{"formula": "[In(C5HF6O2)(H2O)4]²⁺ dissolved in water", "case": "octahedral, singlet, ligand bound by 2 carbonyl O; ligand, in any protonation state: hexafluoroacetylacetonate", "xc": "ωB97M-V/SMD//B3LYP-D4 with no outer waters", "HOMO energy [eV]": -10.051, "LUMO energy (may be a diffuse state) [eV]": -0.791, "continuum solvation energy [kJ/mol]": -992.9, "dipole moment (about the center of mass) [D]": 26.99}
{"formula": "gas-phase reaction Al(CH3CH(CH3)O)(CH3)2 + cyclo[CH2SiH2CH2SiH2] → Al(CH2SiH2CH2SiH2OCH(CH3)2)(CH3)2", "case": "second reactant: a molecular model of a carbosilane ring of two Si; surface modeled: a low-k organosilicate", "xc": "transition-state theory with Eckart tunneling on ωB97M-V//ωB97X-D3(BJ)", "remark": "not checked against measurements; another of the model's groups binds in the highest saddle, which may lie too low; overstated, as the saddle lies below the reactants", "log10 of the reaction probability per collision (100 °C, high-pressure limit)": -6.7, "log10 of the reaction probability per collision (200 °C, high-pressure limit)": -6.8, "log10 of the reaction probability per collision (300 °C, high-pressure limit)": -6.8, "log10 of the reaction probability per collision (400 °C, high-pressure limit)": -6.8}
{"formula": "a-WO3 with 4.1 OH/nm² (W native oxide model)", "case": "HfCl4 adsorbed on a full inhibitor layer of acetic acid (bound by AcOH + OH* → C2H3O2* + H2O; 3.4 per nm²), less one molecule per cell,, 1.46 nm² surface unit cell", "xc": "transition-state theory on optB88-vdW//r²SCAN+rVV10", "remark": "not checked against measurements; a structure isn't fully relaxed; one patch of a glass that a learned potential made; with estimated vibrations", "Arrhenius activation energy of molecular desorption (250 °C) [eV]": 1.34, "log10 of the rate constant of molecular desorption in s⁻¹ (150 °C)": 1.1, "log10 of the rate constant of molecular desorption in s⁻¹ (250 °C)": 4.1, "log10 of the rate constant of molecular desorption in s⁻¹ (350 °C)": 6.2}
{"formula": "gaseous Mo(EtCp)2H2⁻", "case": "anion of: bis(ethylcyclopentadienyl)dihydridomolybdenum", "xc": "ωB97M-V//ωB97X-D3(BJ)", "remark": "the ion is at best metastable", "ground-state spin multiplicity": 2}